Calculated properties

amorphous indium-zinc oxide (5:1 In:Zn), O atom (of a hydroxyl; neighbours In at 2.26 Å (which has 5 O), In at 2.26 Å (6 O), In at 2.30 Å (5 O); H at 1.020 Å; 1.02 Å from the defect) at interstitial H (charge +1; as a hydroxyl; nearest metals In at 2.6 Å, In at 2.6 Å, In at 2.6 Å, In at 2.8 Å and Zn at 2.8 Å), 1 eV smearing, energy calibration from the experimental ZnO peak position by r²SCAN with a full core hole (remark: not checked against measurements; a learned potential made the glass; includes a lasting rearrangement of the glass) => absolute height of the 1st of 3 peaks in the oxygen K-edge absorption spectrum 0.74 Mb, O K-edge absorption cross section at the 2nd of 3 peaks 1.35 Mb, σ_abs at the 3rd of 3 O K-edge peaks 0.34 Mb
a-InGaZnO4 obtained at a quenching rate of 270 K ps⁻¹, O atom (neighbours Ga at 1.86 Å (which has 4 O), Zn at 2.05 Å (5 O), Ga at 2.06 Å (3 O), In at 2.36 Å (5 O); 2.63 Å from the defect) at an O vacancy (charge 0; the missing O was bonded to 2 In, 1 Ga and 1 Zn; nearest metals Ga at 1.5 Å, Zn at 2.2 Å, In at 2.3 Å, In at 2.8 Å and Ga at 3.3 Å), 1 eV smearing, energy calibration from the experimental ZnO peak position by LAK with a full core hole on r²SCAN geometries (remark: not checked against measurements; a learned potential made the glass) => absolute height of the 1st of 2 peaks in the oxygen K-edge absorption spectrum 0.99 Mb, O K-edge absorption cross section at the 2nd of 2 peaks 0.65 Mb
amorphous In-Ga oxide (In:Ga = 1:5), O atom (neighbours Ga at 1.83 Å (which has 4 O), Ga at 1.92 Å (5 O), Ga at 2.05 Å (5 O)), defect-free, quenched sample 1, 1 eV broadening, energy scale calibrated to ZnO's measured peak by LAK with a full core hole on r²SCAN geometries (remark: not checked against measurements; a learned potential made the glass) => absolute height of the 1st of 2 peaks in the oxygen K-edge absorption spectrum 1.17 Mb, O K-edge absorption cross section at the 2nd of 2 peaks 0.60 Mb
amorphous gallium-zinc oxide (5:1 Ga:Zn), O atom (neighbours Ga at 1.91 Å (which has 5 O), Ga at 1.92 Å (5 O), Zn at 2.02 Å (5 O); 2.94 Å from the defect) at an O vacancy (charge 0; the missing O was bonded to 2 Ga and 2 Zn; nearest metals Ga at 1.5 Å, Ga at 1.7 Å, Zn at 2.5 Å, Zn at 2.6 Å and Ga at 3.3 Å), 1 eV smearing, energy calibration from the experimental ZnO peak position by r²SCAN with a full core hole (remark: not checked against measurements; a learned potential made the glass) => absolute height of the 1st of 3 peaks in the oxygen K-edge absorption spectrum 1.18 Mb, O K-edge absorption cross section at the 2nd of 3 peaks 0.65 Mb, σ_abs at the 3rd of 3 O K-edge peaks 0.75 Mb
amorphous indium-zinc oxide (1:3 In:Zn), O atom (neighbours Zn at 1.90 Å (which has 4 O), Zn at 1.91 Å (4 O), Zn at 1.96 Å (4 O), In at 2.17 Å (6 O)), sample 5, generated by quenching, no defect introduced, smeared by 1 eV, energy axis anchored to the peak position measured for ZnO by r²SCAN with a full core hole (remark: not checked against measurements; a learned potential made the glass) => absolute height of the 1st of 2 peaks in the oxygen K-edge absorption spectrum 1.22 Mb, O K-edge absorption cross section at the 2nd of 2 peaks 0.90 Mb
amorphous gallium-zinc oxide (1:1 Ga:Zn), O atom (neighbours Ga at 1.93 Å (which has 4 O), Ga at 1.94 Å (4 O), Ga at 1.97 Å (4 O), Zn at 2.20 Å (4 O); 1.89 Å from the defect) at an O vacancy (charge +2; the missing O was bonded to 2 Ga and 1 Zn; nearest metals Ga at 1.7 Å, Ga at 2.0 Å, Zn at 2.3 Å, Ga at 2.6 Å and Ga at 2.7 Å), 1 eV smearing, energy calibration from the experimental ZnO peak position by r²SCAN with a full core hole (remark: not checked against measurements; a learned potential made the glass) => absolute height of the 1st of 3 peaks in the oxygen K-edge absorption spectrum 1.36 Mb, O K-edge absorption cross section at the 2nd of 3 peaks 1.14 Mb, σ_abs at the 3rd of 3 O K-edge peaks 0.50 Mb
amorphous gallium-zinc oxide (1:5 Ga:Zn), O atom (neighbours Ga at 1.85 Å (which has 5 O), Zn at 1.89 Å (4 O), Zn at 1.97 Å (4 O), Zn at 2.14 Å (4 O)), sample 6, generated by quenching, no defect introduced, smeared by 1 eV, energy axis anchored to the peak position measured for ZnO by r²SCAN with a full core hole (remark: not checked against measurements; a learned potential made the glass) => absolute height of the 1st of 2 peaks in the oxygen K-edge absorption spectrum 1.17 Mb, O K-edge absorption cross section at the 2nd of 2 peaks 0.56 Mb
amorphous In-Ga-Zn oxide (In:Ga:Zn = 2:3:1), O atom (neighbours Ga at 1.82 Å (which has 4 O), Ga at 1.85 Å (5 O), Zn at 1.94 Å (4 O)), defect-free, quenched sample 3, 1 eV broadening, energy scale calibrated to ZnO's measured peak by r²SCAN with a full core hole (remark: not checked against measurements; a learned potential made the glass) => absolute height of the 1st of 2 peaks in the oxygen K-edge absorption spectrum 1.23 Mb, O K-edge absorption cross section at the 2nd of 2 peaks 0.43 Mb
amorphous indium-zinc oxide (2:1 In:Zn), mean spectrum of 8 random O atoms, sample 4, generated by quenching, no defect introduced, smeared by 1 eV, energy axis anchored to the peak position measured for ZnO by r²SCAN with a full core hole (remark: not checked against measurements; a learned potential made the glass) => absolute height of the 1st of 2 peaks in the oxygen K-edge absorption spectrum 1.04 Mb, O K-edge absorption cross section at the 2nd of 2 peaks 0.73 Mb
amorphous indium-gallium oxide (3:1 In:Ga), O atom (neighbours Ga at 1.93 Å (which has 4 O), In at 2.14 Å (4 O), Ga at 2.22 Å (5 O), In at 2.24 Å (5 O)), sample 7, generated by quenching, no defect introduced, smeared by 1 eV, energy axis anchored to the peak position measured for ZnO by r²SCAN with half a core hole (remark: not checked against measurements; a learned potential made the glass) => absolute height of the 1st of 3 peaks in the oxygen K-edge absorption spectrum 1.08 Mb, O K-edge absorption cross section at the 2nd of 3 peaks 1.03 Mb, σ_abs at the 3rd of 3 O K-edge peaks 0.97 Mb
amorphous In-Ga oxide (In:Ga = 2:1), O atom (neighbours Ga at 2.03 Å (which has 5 O), In at 2.08 Å (4 O), In at 2.14 Å (6 O); 2.39 Å from the defect) at an O vacancy (charge +2; the missing O was bonded to 4 In; nearest metals In at 2.2 Å, In at 2.4 Å, In at 2.6 Å, In at 2.7 Å and In at 3.5 Å), 1 eV broadening, energy scale calibrated to ZnO's measured peak by r²SCAN with half a core hole (remark: not checked against measurements; a learned potential made the glass) => absolute height of the 1st of 4 peaks in the oxygen K-edge absorption spectrum 0.91 Mb, O K-edge absorption cross section at the 2nd of 4 peaks 0.90 Mb, σ_abs at the 3rd of 4 O K-edge peaks 0.94 Mb, maximum cross-section of the 4th of 4 peaks in the O K-edge absorption spectrum 0.69 Mb
amorphous indium-gallium oxide (1:2 In:Ga), O atom (of a hydroxyl; neighbours Ga at 1.91 Å (which has 5 O), Ga at 2.07 Å (5 O), In at 2.31 Å (6 O); H at 1.003 Å; 1.0 Å from the defect) at interstitial H (charge +1; as a hydroxyl; nearest metals Ga at 2.3 Å, Ga at 2.5 Å, Ga at 2.6 Å, In at 2.8 Å and In at 2.9 Å), 1 eV smearing, energy calibration from the experimental ZnO peak position by LAK with a full core hole on r²SCAN geometries (remark: not checked against measurements; a learned potential made the glass) => absolute height of the 1st of 2 peaks in the oxygen K-edge absorption spectrum 1.49 Mb, O K-edge absorption cross section at the 2nd of 2 peaks 1.18 Mb